Simulation summary

| Crystal | Space group | System | expt. | Functional | Remark | Result |
|---|---|---|---|---|---|---|
| zirconium ruthenium boride (ZrRu3B) | Pm-3m | - | - | r2SCAN meta-GGA | - | electronic DOS in a window of about ±0.2 eV centered on the Fermi energy 0.441 states/eV per atom; Drude plasma energy ħω_p averaged over directions 4.548 eV; direction-averaged resistivity scaling figure of merit (ρ_0λ) 13.03 10⁻¹⁶ Ω m² |
| MAX-phase V2CGe | - | - | band gap = 0 eV (MAX phase, a metal, no gap) | WC | - | calculated band gap E_g 0.00 eV |
| iron silicide (FeSi) | Pm-3m | +2% biaxial strain in the (110) plane | - | CHGNet 0.3.0 (machine-learned potential) | - | volume per atom 10.6 Å³ per atom |
| ZrHf2SiO8 | I-4 | - | - | HSE06 hybrid DFT | doubtful: it includes the strain energy of another functional's geometry | E_mix (ref. Zr3SiO8 and Hf3SiO8, both I-42m) 0.545 meV/atom |